[r2SCAN+rVV10] bare Al(111) surface, F atom (in F5Mo; bonded to Mo, and to Al of the surface; one of 4 alike) of the adsorbed product of the step MoF6 → MoF5* + F*, coverage 0.91 per nm² (remark: the product may have lower forms): bond length F-Mo = 2.11 Å, bond length F-Al (to the surface) = 1.82 Å, height above the adsorbate-free surface's top heavy atom = 2.2 Å
[r2SCAN+rVV10] clean NiSi(010) (Pnma setting, b the shortest axis), F atom (in F5Mo; bonded to Mo, and to Si of the surface; one of 2 alike) of reacted MoF6 (split into F4Mo (on Ni and Si) and 2 × F (on Si)), coverage 0.89 per nm² (remark: the thin slab distorts; the surface is metastable, as it has a lower form; other products may be lower): bond length F-Mo = 2.21 Å, bond length F-Si (to the surface) = 1.73 Å, height above the adsorbate-free surface's top heavy atom = 1.8 Å
[r2SCAN+rVV10] Al₂O₃(0001) (α phase, clean surface), F atom (bonded to Mo, and to Al of the surface; one of 2 alike) of intact adsorbed MoF6, coverage 0.73 per nm² (remark: partly dissociated, with a bond stretched by over 18%; at best metastable, as a reacted form is lower; a bond of the surface opens): bond length F-Mo = 2.15 Å, bond length F-Al (to the surface) = 1.77 Å, height above the adsorbate-free surface's top heavy atom = 2.0 Å
[r2SCAN+rVV10] bare W(110) surface, F atom (in F4Mo; bonded to Mo, and to W of the surface; one of 3 alike) of reacted MoF6 (split into F4Mo (on W) and 2 × F (on W)), coverage 0.88 per nm² (remark: other products may be lower): bond length F-Mo = 2.05 Å, bond length F-W (to the surface) = 2.12 Å, height above the adsorbate-free surface's top heavy atom = 2.2 Å